Simulation summary

Mo0.75Nb0.25Se2 (space group P63/mmc), random alloy by r2SCAN+rVV10 -> mixing energy 8.3 meV atom⁻¹, mixing enthalpy interaction parameter 0.132 eV per shared site, net spin magnetization 0.00 Bohr magnetons per atom, density 6.70 g/cm³, relative volume deviation from Vegard's law -1.0 %
Cu$_2$ZrIn$_{0.25}$Al$_{0.75}$ (space group Fm-3m), substitutionally disordered alloy by r²SCAN -> mixing energy 1.7 meV atom⁻¹, mixing enthalpy interaction parameter 0.036 eV per shared site, density 7.27 g/cm³, relative volume deviation from Vegard's law 0.1 %